Task: estimate the PBEsol result for the band of the bend of SiH bonded to three Si (mixed with the bend of SiH bonded to Ge and two Si; 4 modes per cell) at the reacting site after the step Cl* + H* → HCl(g) (at two bonded surface atoms (Si-Cl and Ge-H)) on otherwise H-passivated (110) surface of Si (simulation cell of 1.3 nm²) (remark: not checked against measurements; the product may have lower forms; rough, from few k-points).
Answer: integrated IR absorption intensity per cell, summed over both in-plane polarisations 1200 km/mol

Task: estimate the rev-vdW-DF2 result for the band of the rock of CH3 bonded to N (mixed with the bend of OH bonded to Si; the 2nd highest in wavenumber of 4 such; one mode per cell) at the reacting site after the step O-H* + O-Hf(C5H5)(NMe2)2* → (O)2Hf(C5H5)(NMe2)* + HNMe2 (earlier: HfCp(NMe2)3 binds at O-H and loses NMe2 as HNMe2) on OH-terminated amorphous SiO<sub>2</sub> (4.1 OH nm⁻²) (simulation cell of 1.5 nm²) (remark: not checked against measurements; one small patch, and a learned potential made the glass; the product may have lower forms).
Answer: absolute IR intensity A per cell (E-field perpendicular to the surface) 0.1 km/mol